First-principles data

crystal, case, method, remark, result
amorphous indium-gallium oxide (1:1 In:Ga), "In atom (bonded to 5 O; 3.80 Å from the defect) at an O vacancy holding one H (charge +1; as H on metal; the missing O was bonded to 1 In and 3 Ga; nearest metals Ga at 1.8 Å, In at 2.0 Å, Ga at 2.5 Å, Ga at 2.7 Å and Ga at 3.0 Å)", r²SCAN, "such values missed their lab check, which had only other elements; a learned potential made the glass", nuclear quadrupole interaction constant C_Q(¹¹⁵In) -300 MHz; EFG asymmetry parameter η 0.49
InGaZnO4 in the amorphous phase, "In atom (bonded to 6 O; 2.83 Å from the defect) at interstitial H (charge -1; as a hydroxyl; nearest metals Zn at 2.5 Å, Zn at 2.6 Å, In at 2.6 Å, In at 2.8 Å and Ga at 2.9 Å)", HSE06 on r2SCAN geometries, "such values missed their lab check, which had only other elements; a learned potential made the glass; metals trap two of the electrons, and in HSE06 such forms are almost never as stable as charge +1; includes a lasting rearrangement of the glass", nuclear quadrupole interaction constant C_Q(¹¹⁵In) -189 MHz
amorphous In-Ga-Zn-O (In:Ga:Zn = 4:2:3), "In atom (bonded to 4 O; to 5 O without the defect; 3.84 Å from the defect) at an O vacancy holding one H (charge +1; as H on metal; the missing O was bonded to 1 In, 1 Ga and 2 Zn; nearest metals Ga at 1.7 Å, Zn at 2.1 Å, In at 2.5 Å, Zn at 2.8 Å and Zn at 3.5 Å)", LAK on r2SCAN geometries, "such values missed their lab check, which had only other elements; a learned potential made the glass", nuclear quadrupole interaction constant C_Q(¹¹⁵In) 265 MHz
amorphous In-Ga-Zn-O (In:Ga:Zn = 3:1:2), "In atom (bonded to 6 O; 3.67 Å from the defect) at interstitial H (charge -1; as H on metal; nearest metals In at 1.8 Å, Ga at 2.2 Å, Zn at 2.3 Å, In at 3.1 Å and In at 3.3 Å)", r²SCAN, "such values missed their lab check, which had only other elements; a learned potential made the glass; usually not the lowest form at this charge; the sign means little, as η is near 1", nuclear quadrupole interaction constant C_Q(¹¹⁵In) 194 MHz; EFG asymmetry parameter η 0.93
amorphous In-Ga-Zn oxide (In:Ga:Zn = 2:1:1), "In atom (bonded to 6 O; to 7 O without the defect; 2.37 Å from the defect) at an O vacancy holding one H (charge -1; as H on metal; the missing O was bonded to 3 In and 1 Zn; nearest metals Ga at 1.6 Å, In at 1.7 Å, In at 2.4 Å, Zn at 3.0 Å and In at 3.6 Å)", HSE06 on r2SCAN geometries, "such values missed their lab check, which had only other elements; a learned potential made the glass; metals trap two of the electrons, and in HSE06 such forms are almost never as stable as charge +1", nuclear quadrupole interaction constant C_Q(¹¹⁵In) 185 MHz
amorphous indium-gallium oxide (1:2 In:Ga), "In atom (bonded to 5 O; 2.74 Å from the defect) at an O vacancy holding one H (charge +1; as H on metal; the missing O was bonded to 2 In and 2 Ga; nearest metals Ga at 1.8 Å, Ga at 2.2 Å, In at 2.3 Å, In at 2.7 Å and Ga at 3.5 Å)", LAK on r2SCAN geometries, "such values missed their lab check, which had only other elements; a learned potential made the glass; includes a lasting rearrangement of the glass", nuclear quadrupole interaction constant C_Q(¹¹⁵In) 472 MHz
amorphous In-Ga-Zn-O (In:Ga:Zn = 2:1:2), "In atom (bonded to 7 O; 3.54 Å from the defect) at interstitial H (charge -1; as H on metal; nearest metals Ga at 1.7 Å, In at 1.9 Å, In at 3.0 Å, Ga at 3.0 Å and In at 3.2 Å)", LAK on r2SCAN geometries, "such values missed their lab check, which had only other elements; a learned potential made the glass; usually not the lowest form at this charge", nuclear quadrupole interaction constant C_Q(¹¹⁵In) -138 MHz
amorphous In-Ga-Zn-O (In:Ga:Zn = 10:1:1), "In atom (bonded to 5 O; 2.26 Å from the defect) at an O vacancy (charge +2; the missing O was bonded to 3 In; nearest metals In at 1.7 Å, In at 2.3 Å, In at 2.4 Å, In at 3.1 Å and In at 3.3 Å)", r²SCAN, "such values missed their lab check, which had only other elements; a learned potential made the glass; includes a lasting rearrangement of the glass", nuclear quadrupole interaction constant C_Q(¹¹⁵In) 235 MHz; EFG asymmetry parameter η 0.48
amorphous In2O3, "In atom (bonded to 5 O; 3.28 Å from the defect) at an O vacancy holding one H (charge -1; as H on metal; the missing O was bonded to 3 In; nearest metals In at 2.1 Å, In at 2.4 Å, In at 2.5 Å, In at 3.2 Å and In at 3.6 Å)", HSE06 on r2SCAN geometries, "such values missed their lab check, which had only other elements; a learned potential made the glass; it may ionize in a larger cell; metals trap two of the electrons, and in HSE06 such forms are almost never as stable as charge +1; includes a lasting rearrangement of the glass", nuclear quadrupole interaction constant C_Q(¹¹⁵In) -146 MHz
amorphous In-Zn oxide (In:Zn = 5:1), "In atom (bonded to 5 O; 2.66 Å from the defect) at interstitial H (charge -1; as a hydroxyl; nearest metals In at 2.4 Å, In at 2.7 Å, In at 2.7 Å, In at 2.7 Å and In at 2.8 Å)", HSE06 on r2SCAN geometries, "such values missed their lab check, which had only other elements; a learned potential made the glass; it may ionize in a larger cell; metals trap two of the electrons, and in HSE06 such forms are almost never as stable as charge +1; the sign means little, as η is near 1", nuclear quadrupole interaction constant C_Q(¹¹⁵In) -85 MHz
amorphous In-Ga-Zn-O (In:Ga:Zn = 5:1:6), "In atom (bonded to 6 O; 3.88 Å from the defect) at an O vacancy holding one H (charge +1; as H on metal; the missing O was bonded to 1 In, 1 Ga and 1 Zn; nearest metals Zn at 1.8 Å, Ga at 2.0 Å, In at 2.7 Å, Zn at 3.3 Å and Zn at 3.4 Å)", r²SCAN, "such values missed their lab check, which had only other elements; a learned potential made the glass", nuclear quadrupole interaction constant C_Q(¹¹⁵In) 104 MHz; EFG asymmetry parameter η 0.53
amorphous indium-zinc oxide (2:1 In:Zn), "In atom (bonded to 6 O; 2.92 Å from the defect) at interstitial H (charge -1; as a hydroxyl; nearest metals Zn at 2.3 Å, Zn at 2.5 Å, In at 2.7 Å, In at 2.9 Å and In at 2.9 Å)", r²SCAN, "such values missed their lab check, which had only other elements; a learned potential made the glass; it may ionize in a larger cell; metals trap two of the electrons, and in HSE06 such forms are almost never as stable as charge +1; includes a lasting rearrangement of the glass", nuclear quadrupole interaction constant C_Q(¹¹⁵In) -303 MHz; EFG asymmetry parameter η 0.41